First-principles data

DFT-r2SCAN run on orthorhombic YIrAl (Pnma) finished: formation enthalpy = -1.0 eV atom⁻¹
DFT-r2SCAN run on cubic La2CrGa6 (Fm-3m) finished: formation enthalpy = -0.6 eV atom⁻¹